r2SCAN+rVV10 predicts that Nd(NO3)(SO4)·3H2O (No. 11) has an electric field gradient (EFG) V_zz at nitrogen nuclei of -0.57 ×10²¹ V/m², an EFG asymmetry parameter η at the N site of 0.32, a N NQCC (absolute value) of 0.280 MHz, a highest N NQR frequency of 0.233 MHz, an electric field gradient (EFG) V_zz at sulfur nuclei of 0.70 ×10²¹ V/m² and an EFG asymmetry parameter η at the S site of 0.27.

r2SCAN predicts that Cr3Si-type triniobium aluminide has an electric field gradient (EFG) V_zz at niobium nuclei of 14.5 ×10²¹ V/m², an EFG asymmetry parameter η at the Nb site of 0.00, a Nb NQCC (absolute value) of 112 MHz, a highest Nb NQR frequency of 18.7 MHz and an electric field gradient (EFG) V_zz at aluminum nuclei of 0.00 ×10²¹ V/m².

r2SCAN gives Al2 Co3 Ga2 (No. 166) an electric field gradient (EFG) V_zz at gallium nuclei of -5.37 ×10²¹ V/m², an EFG asymmetry parameter η at the Ga site of 0.17, a Ga NQCC (absolute value) of 22.2 MHz, a highest Ga NQR frequency of 11.1 MHz, an electric field gradient (EFG) V_zz at aluminum nuclei of 1.66 ×10²¹ V/m² and an EFG asymmetry parameter η at the Al site of 0.01.

r2SCAN+rVV10 gives Cs2TlVSe4 (I-42m) an electric field gradient (EFG) V_zz at vanadium nuclei of -2.94 ×10²¹ V/m², an EFG asymmetry parameter η at the V site of 0.00, a V NQCC (absolute value) of 3.69 MHz, a highest V NQR frequency of 0.791 MHz, an electric field gradient (EFG) V_zz at selenium nuclei of 7.46 ×10²¹ V/m² and an EFG asymmetry parameter η at the Se site of 0.38.

r2SCAN+rVV10 gives Tl3La2YSe6 (C2/m) an electric field gradient (EFG) V_zz at lanthanum nuclei of 3.84 ×10²¹ V/m², an EFG asymmetry parameter η at the La site of 0.16, a La NQCC (absolute value) of 19.1 MHz, a highest La NQR frequency of 4.09 MHz, an electric field gradient (EFG) V_zz at yttrium nuclei of 0.78 ×10²¹ V/m² and an EFG asymmetry parameter η at the Y site of 0.60.

r2SCAN gives Al1 Mn1 Ru1 Ta1 (No. 99) an electric field gradient (EFG) V_zz at tantalum nuclei of -8.91 ×10²¹ V/m², an EFG asymmetry parameter η at the Ta site of 0.66, a Ta NQCC (absolute value) of 683 MHz, a highest Ta NQR frequency of 140 MHz, an electric field gradient (EFG) V_zz at manganese nuclei of 2.20 ×10²¹ V/m² and an EFG asymmetry parameter η at the Mn site of 0.91.

r2SCAN+rVV10 predicts that Sr1 Te3 (No. 62) has an electric field gradient (EFG) V_zz at strontium nuclei of 2.07 ×10²¹ V/m², an EFG asymmetry parameter η at the Sr site of 0.62, a Sr NQCC (absolute value) of 15.2 MHz and a highest Sr NQR frequency of 2.46 MHz.

r2SCAN+rVV10 gives SnTe5 (C2/m) an electric field gradient (EFG) V_zz at tin nuclei of 0.89 ×10²¹ V/m² and an EFG asymmetry parameter η at the Sn site of 0.21.

r2SCAN predicts that N1 P1 Pa1 Pd1 (No. 129) has an electric field gradient (EFG) V_zz at phosphorus nuclei of 0.71 ×10²¹ V/m², an EFG asymmetry parameter η at the P site of 0.00, an electric field gradient (EFG) V_zz at nitrogen nuclei of 0.46 ×10²¹ V/m², an EFG asymmetry parameter η at the N site of 0.00, a N NQCC (absolute value) of 0.229 MHz and a highest N NQR frequency of 0.172 MHz.

r2SCAN+rVV10 predicts that Cs3 Ge1 S3 (No. 12) has an electric field gradient (EFG) V_zz at germanium nuclei of -3.13 ×10²¹ V/m², an EFG asymmetry parameter η at the Ge site of 0.02, a Ge NQCC (absolute value) of 14.9 MHz and a highest Ge NQR frequency of 2.48 MHz.

r2SCAN gives BaPtIn4 (Pmma) an electric field gradient (EFG) V_zz at barium nuclei of -5.87 ×10²¹ V/m², an EFG asymmetry parameter η at the Ba site of 0.60, a Ba NQCC (absolute value) of 33.5 MHz and a highest Ba NQR frequency of 17.7 MHz.

r2SCAN+rVV10 gives Cd1 Ce1 Rb1 S3 (No. 63) an electric field gradient (EFG) V_zz at rubidium nuclei of -0.80 ×10²¹ V/m², an EFG asymmetry parameter η at the Rb site of 0.46, a Rb NQCC (absolute value) of 2.59 MHz, a highest Rb NQR frequency of 1.34 MHz, an electric field gradient (EFG) V_zz at cadmium nuclei of -8.68 ×10²¹ V/m² and an EFG asymmetry parameter η at the Cd site of 0.07.